Calculated properties

Within PBEsol, the band of the O-H stretch of weakly hydrogen-bonded OH bonded to Si (the higher in wavenumber of 2 such; 2 modes per cell) at the reacting site before the step O-H* + Ir(EtCp)(cod) → O-Ir(cod)* + EtCpH (cod = 1,5-cyclooctadiene) on OH-terminated α-cristobalite SiO2(101) with 4.9 single Si-OH groups per nm² (1.6 nm² per periodic cell) (remark: such values missed their lab check in r2SCAN+rVV10) is found to have an intensity-weighted ⟨ν̃_harm⟩ of 3588 cm^-1.